{"compound": "TiAl3 (001) [I4/mmm] on TmOI (001) [P4/nmm]", "method": "r2SCAN+rVV10", "shortest nearest-neighbor distance across the interface [Å]": 2.95, "interface dipole potential step ΔV [eV]": 1.03}